compound	space group	case	theory	remark	A(¹¹B) principal value (smallest in magnitude) [MHz]	¹¹B principal hyperfine component A_2 (intermediate in magnitude) [MHz]	principal ¹¹B hyperfine coupling constant with the largest absolute value [MHz]	core spin-polarisation contribution to the ¹¹B Fermi contact term [MHz]
BN	F-43m	nearest-neighbor S_N–V_B pair, charge -1, spin 1/2, about C3v symmetry, nucleus: B with 3 N at 1.54 to 1.57 Å and 1 S at 1.84 Å, 1.84 Å from the atom with the most spin, mean of 3 alike	HSE06	in a test radical the isotropic part was over 25% off the all-electron value	-0.40	-4.29	-4.71	-0.16